DFT results

* TiSi₂ in Fddd, freestanding (001) thin film (t = 1.49 nm), with a the shortest axis and c the longest, 7 atomic layers: DFT (r2SCAN) relaxed d_1,2 (top layer = 1) 2.122 Å, relaxed d_2,3 (top layer = 1) 2.142 Å, relaxed d_3,4 (top layer = 1) 2.120 Å
* Ta in Im3̄m, freestanding (110) thin film (t = 3.98 nm), 17 atomic layers: DFT (r2SCAN) relaxed d_1,2 (top layer = 1) 2.231 Å, relaxed d_2,3 (top layer = 1) 2.340 Å, relaxed d_3,4 (top layer = 1) 2.338 Å
* RuAl in Pm-3m, free-standing 0.75 nm thick (100) film, 5 atomic layers, both faces Al-terminated: DFT (r2SCAN) relaxed d_1,2 (top layer = 1) 1.232 Å, relaxed d_2,3 (top layer = 1) 1.549 Å, relaxed d_3,4 (top layer = 1) 1.549 Å
* Ir in Fm3̄m, freestanding (111) thin film (t = 1.78 nm), 8 atomic layers, with 7.8 O atoms/nm² adsorbed in an ordered layer on the top face: DFT (r2SCAN) relaxed d_1,2 (top layer = 1) 2.258 Å, relaxed d_2,3 (top layer = 1) 2.208 Å, relaxed d_3,4 (top layer = 1) 2.230 Å
* Rh in Fm3̄m, freestanding (111) thin film (t = 1.1 nm), 5 atomic layers, with 8 O atoms/nm² adsorbed in an ordered layer on the top face: DFT (r2SCAN) (remark: magnetic here, unlike the bulk, perhaps spuriously) relaxed d_1,2 (top layer = 1) 2.254 Å, relaxed d_2,3 (top layer = 1) 2.194 Å, relaxed d_3,4 (top layer = 1) 2.183 Å
* Mo in Im3̄m, freestanding (111) thin film (t = 1.37 nm), 15 atomic layers: DFT (r2SCAN) relaxed d_1,2 (top layer = 1) 0.722 Å, relaxed d_2,3 (top layer = 1) 0.723 Å, relaxed d_3,4 (top layer = 1) 1.015 Å
* CoSi₂ in Fm3̄m, freestanding (111) thin film (t = 1.23 nm), 12 atomic layers, both faces Si-terminated and cut 0.77 Å above the next Co layer, with 8.2 Cl atoms/nm² adsorbed in an ordered layer on the top face: DFT (r2SCAN) relaxed d_1,2 (top layer = 1) 0.731 Å, relaxed d_2,3 (top layer = 1) 0.569 Å, relaxed d_3,4 (top layer = 1) 1.664 Å
* Co in Fm3̄m, freestanding (100) thin film (t = 1.21 nm), 7 atomic layers: DFT (PBEsol) relaxed d_1,2 (top layer = 1) 1.666 Å, relaxed d_2,3 (top layer = 1) 1.752 Å, relaxed d_3,4 (top layer = 1) 1.726 Å
* NiSi2 in Fm-3m, free-standing 0.93 nm thick (111) film, 9 atomic layers, both faces Si-terminated and cut 0.78 Å above the next Ni layer: DFT (r2SCAN) relaxed d_1,2 (top layer = 1) 0.707 Å, relaxed d_2,3 (top layer = 1) 0.703 Å, relaxed d_3,4 (top layer = 1) 1.584 Å
* Os in P6₃/mmc, freestanding (0001) thin film (t = 0.65 nm), 3 atomic layers: DFT (r2SCAN) relaxed d_1,2 (top layer = 1) 2.083 Å, relaxed d_2,3 (top layer = 1) 2.083 Å
* W in Im3̄m, freestanding (100) thin film (t = 0.63 nm), 4 atomic layers: DFT (r2SCAN) (remark: magnetic here, unlike the bulk, perhaps spuriously) relaxed d_1,2 (top layer = 1) 1.337 Å, relaxed d_2,3 (top layer = 1) 1.741 Å, relaxed d_3,4 (top layer = 1) 1.337 Å
* Al₃Sc in Pm3̄m, freestanding (100) thin film (t = 1.84 nm), 9 atomic layers, both faces Al-terminated: DFT (r2SCAN) relaxed d_1,2 (top layer = 1) 2.064 Å, relaxed d_2,3 (top layer = 1) 2.062 Å, relaxed d_3,4 (top layer = 1) 2.051 Å